Simulation summary

- orthorhombic GaAlNP in Pmm2: GGA-PBE (remark: without LO-TO splitting) top optical phonon 552 cm-1
- L10 PtNi in P4/mmm: MEAM (force field) (remark: without LO-TO splitting) top optical phonon 240 cm-1
- monoclinic Bi2FeAlO6 in C2/m: PET-OMat-S (machine-learned potential) (remark: without LO-TO splitting) top optical phonon 691 cm-1
- GaAlSb2 in P-4m2, at 4 GPa: GGA-PBE (remark: without LO-TO splitting) top optical phonon 341 cm-1
- CdZn2SeTe2 in Cm, on the lattice of CdZn2STe2: GGA-PBEsol (remark: without LO-TO splitting) top optical phonon 227 cm-1
- orthorhombic TaNbSe5 in Pmm2: MACE-MPA-0 (machine-learned potential) (remark: without LO-TO splitting) top optical phonon 218 cm-1
- rhombohedral Al2PAs in R3m, +2.4% biaxial strain in (0001), no Poisson relaxation: GGA-PBE (remark: without LO-TO splitting) top optical phonon 396 cm-1
- cubic VCoSi in F-43m: GGA-PBE (remark: without LO-TO splitting) top optical phonon 359 cm-1